DFT results

B1 carborundum by PBE -> density of states within about 0.2 eV of the Fermi energy 0.142 states/eV per atom
DyY (space group P-6m2) by LDA -> density of states within about 0.2 eV of the Fermi energy 5.871 states/eV per atom, mean carrier speed at the Fermi energy 0.775 10⁵ m/s, spin polarisation in the vicinity of the Fermi level -73.37 %, maximum spin magnetic moment on a single atom 4.603 μB
monoclinic CoGe2Ni3Si2 (space group Pm), -1.5% biaxial strain in the (001) plane by PBE -> density of states within about 0.2 eV of the Fermi energy 0.311 states/eV per atom, energy relative to the unstrained structure 5.072 meV/atom, average in-plane normal stress (+ tensile, − compressive) -4.197 GPa
tetragonal S6SnSrTi2 (space group P4/mmm), at 6 GPa by PBEsol -> density of states within about 0.2 eV of the Fermi energy 0.282 states/eV per atom